Computed values

crystal & case & theory & remark & change in the mean O 1s − In 3d binding energy difference relative to crystalline In2O3 [eV] & shift in mean XPS binding energy difference (O 1s − Ga 2p), referenced to crystalline β-phase Ga2O3 [eV] & change in the mean O 1s − Zn 2p binding energy difference relative to crystalline ZnO [eV] \\
\hline
a-In–Ga–Zn–O with cation ratio In:Ga:Zn = 3:2:1 & defect-free, quenched sample 6 & LAK ΔSCF on r2SCAN geometries & such values missed their lab check; a learned potential made the glass & 0.08 & -0.39 & -0.41 \\